DFT results

- diffusion of hydrogen along the Σ3 (111)[1-10] symmetrical tilt grain boundary in face-centered cubic rhodium: r²SCAN (remark: this method missed its lab check) interstitial H migration energy along [1-10] 0.36 eV, interstitial H migration energy along [11-2] 0.36 eV